{"formula": "amorphous 5:1:6 indium-gallium-zinc oxide", "case": "O atom (bonded to 2 In and 1 Zn; 3.10 Å from the defect) at an O vacancy holding one H (charge +1; as H on metal; the missing O was bonded to 1 In, 1 Ga and 2 Zn; nearest metals Ga at 1.8 Å, Zn at 2.0 Å, In at 2.1 Å, Zn at 2.7 Å and Zn at 3.0 Å)", "xc": "LAK on r2SCAN geometries", "remark": "such values missed their lab check; a learned potential made the glass", "¹⁷O quadrupolar coupling constant C_Q [MHz]": 4.42}